Simulation summary

| Formula | Space group | Case | Theory | Remark | Quadrupole interaction constant eQV_zz/h for zirconium-91 [MHz] | Quadrupole asymmetry parameter |
|---|---|---|---|---|---|---|
| monoclinic ZrO2 | P21/c | Ta on Zr's site, charge 0, spin 1/2, about C1 symmetry, nucleus: Zr with 7 O at 2.06 to 2.27 Å, 3.47 Å from the atom with the most spin | hybrid DFT (HSE06) | not checked against measurements | -23.7 | 0.25 |
| ordered Hf₀.₅Zr₀.₅O₂ | Pc | hydrogen interstitial neighboring yttrium at the zirconium position, polar orthorhombic phase, Hf and Zr in alternate (001) planes, charge -1, spin 1/2, about C1 symmetry, nucleus: Zr with 7 O at 2.11 to 2.28 Å and 1 H at 2.50 Å, with the most spin | hybrid DFT (HSE06) | not checked against measurements; this charge is never the stable one | 29.4 | 0.17 |